First-principles data

cubic gold(I) sulfide (Au2S) in Pn-3m, -1% (001) biaxial strain by HSE06@PBE → calculated band gap 2.57 eV
cubic ZnCuN in F-43m by r²SCAN → calculated band gap 0.00 eV
rhombohedral VWN in R3m by WC → calculated band gap 0.00 eV
orthorhombic SiS2 in Ibam, +3.6% uniaxial strain along [100], other dimensions held by HSEsol → calculated band gap 3.75 eV